Compound & Space group & Case & Functional & Remark & Result \\
\hline
MgAu$_5$As & No. 123 & - & GGA-PBEsol & doubtful & mean density of states in a window of roughly ±0.2 eV centred on E$_F$ 0.315 states/eV per atom \\
BaIn$_2$H$_2$ & No. 164 & - & GGA-PBEsol & - & mean density of states in a window of roughly ±0.2 eV centred on E$_F$ 0.050 states/eV per atom; G$_H$ 32.21 GPa; modulus of elasticity (Hill average) 75.32 GPa; C11 105.9 GPa; C12 26.99 GPa; C13 17.04 GPa \\
ZrZnCu4 & F-43m & - & OFR2 & - & mean density of states in a window of roughly ±0.2 eV centred on E$_F$ 0.262 states/eV per atom \\
La$_3$Ni$_2$Au & No. 123 & on the lattice of Y3Ni2Au & r2SCAN meta-GGA & - & mean density of states in a window of roughly ±0.2 eV centred on E$_F$ 0.898 states/eV per atom \\
Cu2Sb & P63/mmc & - & mBEEF & - & mean density of states in a window of roughly ±0.2 eV centred on E$_F$ 0.332 states/eV per atom \\
Cu2OSe & I-42d & - & v2-sregTM & - & mean density of states in a window of roughly ±0.2 eV centred on E$_F$ 0.911 states/eV per atom \\
PdSi (palladium monosilicide) & No. 198 & on the lattice of PdGa & rSCAN & - & mean density of states in a window of roughly ±0.2 eV centred on E$_F$ 0.330 states/eV per atom \\
Cu$_4$Zn$_2$Al & No. 139 & - & r2SCAN meta-GGA & - & mean density of states in a window of roughly ±0.2 eV centred on E$_F$ 0.257 states/eV per atom \\
Zr$_2$InN MAX phase & - & -1.5% biaxial strain in the (0001) plane & r2SCAN meta-GGA & - & mean density of states in a window of roughly ±0.2 eV centred on E$_F$ 0.384 states/eV per atom; elastic strain energy 6.453 meV per atom; average in-plane stress (σ$_{xx}$ + σ$_{yy}$)/2 (tensile > 0) -4.092 GPa \\
MgRhZn & Imma & - & DFT-LDA & - & mean density of states in a window of roughly ±0.2 eV centred on E$_F$ 0.395 states/eV per atom \\
As$_3$BN$_4$ & No. 215 & - & LAK & - & mean density of states in a window of roughly ±0.2 eV centred on E$_F$ 0.534 states/eV per atom \\
BaLaV$_2$O$_5$ & No. 123 & - & GGA-PBEsol & - & mean density of states in a window of roughly ±0.2 eV centred on E$_F$ 0.620 states/eV per atom; spin polarisation near the Fermi level 33.72 %; highest spin magnetic moment among all atomic sites 0.404 Bohr magnetons \\
MgTiPd$_2$ & No. 225 & on the lattice of MgHfPd2 & DFT-LDA & - & mean density of states in a window of roughly ±0.2 eV centred on E$_F$ 0.938 states/eV per atom; Fermi velocity averaged over the Fermi surface 3.563 10⁵ m/s \\
Pd$_2$GeSi & No. 225 & - & SCAN+rVV10 & - & mean density of states in a window of roughly ±0.2 eV centred on E$_F$ 0.352 states/eV per atom; Fermi velocity averaged over the Fermi surface 8.969 10⁵ m/s \\
VCu3 & Pm-3m & - & LDA (VWN) & - & mean density of states in a window of roughly ±0.2 eV centred on E$_F$ 0.735 states/eV per atom; Fermi velocity averaged over the Fermi surface 3.223 10⁵ m/s; spin polarisation near the Fermi level -12.55 %; highest spin magnetic moment among all atomic sites 1.963 Bohr magnetons \\
Sc2Au3In2 & R-3m & on the lattice of Sc2Rh3In2 & HSE12s & - & mean density of states in a window of roughly ±0.2 eV centred on E$_F$ 0.459 states/eV per atom \\
Ta$_5$Pt & No. 12 & -0.75% biaxial strain in the (100) plane & r2SCAN meta-GGA & - & mean density of states in a window of roughly ±0.2 eV centred on E$_F$ 0.586 states/eV per atom; elastic strain energy 1.813 meV per atom; average in-plane stress (σ$_{xx}$ + σ$_{yy}$)/2 (tensile > 0) -2.314 GPa \\
BaVNiSb$_2$ & No. 119 & - & DFT-LDA & - & mean density of states in a window of roughly ±0.2 eV centred on E$_F$ 0.634 states/eV per atom; spin polarisation near the Fermi level 58.28 %; highest spin magnetic moment among all atomic sites 1.225 Bohr magnetons \\
FeCo$_4$Mn & No. 191 & +1.2% uniaxial strain along [0001] & GGA-PBEsol & doubtful & mean density of states in a window of roughly ±0.2 eV centred on E$_F$ 0.993 states/eV per atom; spin polarisation near the Fermi level -36.24 %; highest spin magnetic moment among all atomic sites 2.850 Bohr magnetons; elastic strain energy 1.734 meV per atom; applied uniaxial stress (σ > 0 for tension) 4.155 GPa \\
NbTa2C2 & R-3m & on the lattice of NbV2C2 & vdW-DF3-opt1 & - & mean density of states in a window of roughly ±0.2 eV centred on E$_F$ 0.297 states/eV per atom \\
LaScIn$_2$N$_4$ & No. 65 & - & WC & - & mean density of states in a window of roughly ±0.2 eV centred on E$_F$ 0.086 states/eV per atom \\
TaNbTiN3 & Amm2 & - & DFT-LDA & - & mean density of states in a window of roughly ±0.2 eV centred on E$_F$ 0.483 states/eV per atom \\
Na$_2$NiZnO$_4$ & No. 10 & +1.2% uniaxial strain along [100] & r2SCAN+rVV10 & - & mean density of states in a window of roughly ±0.2 eV centred on E$_F$ 0.251 states/eV per atom; elastic strain energy 0.861 meV per atom; applied uniaxial stress (σ > 0 for tension) 2.406 GPa \\
ZrPtS$_3$Te & No. 156 & on the lattice of ZrHfS3Te & rVV10 & - & mean density of states in a window of roughly ±0.2 eV centred on E$_F$ 0.265 states/eV per atom \\
Co$_4$GeSi & No. 123 & - & MS0 & - & mean density of states in a window of roughly ±0.2 eV centred on E$_F$ 0.608 states/eV per atom; spin polarisation near the Fermi level -55.61 %; highest spin magnetic moment among all atomic sites 0.797 Bohr magnetons \\
Ti$_3$C$_2$N & No. 164 & +0.8% uniaxial strain along [1-100] & mBEEF & - & mean density of states in a window of roughly ±0.2 eV centred on E$_F$ 0.218 states/eV per atom \\
YPt$_2$Cu & No. 139 & - & M06-SX & - & mean density of states in a window of roughly ±0.2 eV centred on E$_F$ 0.227 states/eV per atom; Fermi velocity averaged over the Fermi surface 9.246 10⁵ m/s \\
CaScSe$_2$ & No. 123 & - & SCAN+rVV10 & - & mean density of states in a window of roughly ±0.2 eV centred on E$_F$ 0.416 states/eV per atom; Fermi velocity averaged over the Fermi surface 5.646 10⁵ m/s \\
TlGaPAs & No. 160 & - & WC & - & mean density of states in a window of roughly ±0.2 eV centred on E$_F$ 0.034 states/eV per atom \\
Pd$_3$Cu$_5$ & No. 65 & - & SCAN+rVV10 & doubtful & mean density of states in a window of roughly ±0.2 eV centred on E$_F$ 0.414 states/eV per atom \\
Ge5C3 & R3m & - & HSE06 hybrid DFT & - & mean density of states in a window of roughly ±0.2 eV centred on E$_F$ 0.158 states/eV per atom \\
In$_4$AsBi$_3$ & No. 215 & on the lattice of Ga4AsBi3 & PBEsol+D3 & - & mean density of states in a window of roughly ±0.2 eV centred on E$_F$ 0.035 states/eV per atom \\